First-principles data

## gas-phase reaction AlH2(SiMe3) → AlH + SiHMe3
CCSD(T)//PBE0-D3(BJ) results
remark: not checked against measurements
reaction enthalpy change, ΔH_rxn (298 K): 91.1 kJ/mol

## InAl₇N₈ in Cm, calcium-on-aluminum substitution, chemically ordered alloy, host site 2a with 4-fold N coordination, d_avg = 1.91 Å, μ_Ca = -2.43 eV and μ_Al = -3.06 eV vs. the elements
r2SCAN with HSE06 band edges + a polaron self-interaction correction results
remark: not converged with the cell's size; not checked against measurements
defect formation energy ΔH_D,q (q = 0, E_F = E_V): 3.24 eV

## dissociation of gaseous WH₂Cl₂⁺ into WH₂Cl and Cl⁺
ωB97M-V//ωB97X-D3(BJ) results
remark: not checked against measurements
reaction energy for dissociation at 0 K: 9.21 eV

## SiF4 adsorbed on Mo(321) precovered with 16.2 Si per nm², 1.11 nm² cell
r2SCAN+rVV10//rev-vdW-DF2 results
remark: the same calculation in rev-vdW-DF2 missed its lab check on clean surfaces
chemisorption or physisorption energy (negative if bound): -0.29 eV
ΔE_ads relative to the clean surface (positive = weaker adsorption): 0.14 eV

## gas-phase dissociation AlMe2(PH3)⁻ → AlMe(PH3)⁻ + CH3
ωB97M-V//ωB97X-D3(BJ) results
remark: not checked against measurements
reaction energy for dissociation at 0 K: 2.77 eV

## Cu in Fm-3m, adsorbed atomic H on the (111) surface, unreconstructed, with the B step (close-packed, with a triangular microfacet), on the vicinal (332) surface with terraces 11.7 Å wide, one H per 7.6 Å of step, with H at the step, in an fcc hollow, bonded to 2 Cu of the step's edge and 1 Cu of the terrace
r2SCAN+rVV10 on rescaled PBEsol geometries results
remark: not checked against measurements; sensitive to the k-mesh
relative energy ΔE with respect to the most favorable terrace site: -0.09 eV

## thermal ALD of Al3Sc on Al/Sc-terminated Al3Sc(111) from ScCp3, then Al(N(CH3)2)3, then H2, doses: 10 Pa for 2 s then 100 Pa for 10 s then 100 Pa for 10 s, with 5 s purges
a mean-field microkinetic model on RPBE//rev-vdW-DF2 (worse than guessing on published processes) results
remark: this model missed its lab check; the precursor already loosens a ligand as it lands; the model has no sink for the precursor's carbon, so any that stays limits growth; saturation is unsure, as dense layers rebuild the surface; no growth of Al3Sc, with solid C favoured; that may be false, as this functional puts deposition too far uphill; not yet steady
net areal density of Al atoms added per cycle at 300 °C: 0.00 atoms/nm²
net areal density of Sc atoms added per cycle at 300 °C: 0.00 atoms/nm²
net areal density of Al atoms added per cycle at 400 °C: 0.051 atoms/nm²
net areal density of Sc atoms added per cycle at 400 °C: 0.027 atoms/nm²

## zinc blende GaAs in F4̄3m, phosphorus-on-gallium substitution, net magnetization 1 μB (q = +1), 0 μB (q = 0), metastable geometry for q = 0
DD-r2SCAN results
remark: the same atoms are lower as another defect
ΔQ (+1/0): 1.86 amu^½ Å
max. atomic displacement, +1/0: 0.08 Å